Calculated properties

When subsurface interstitial B under the Al/Ru-terminated RuAl(110) surface (1.3 B atoms/nm², most stable site 2.15 to 4.3 Å deep) is calculated with rev-vdW-DF2, the lowest of the three B normal-mode frequencies in a rigid host is 584 cm-1, the middle of the three vibrational frequencies of B (host atoms fixed) is 590 cm-1 and the highest of the three vibrational frequencies of B (host atoms fixed) is 850 cm-1.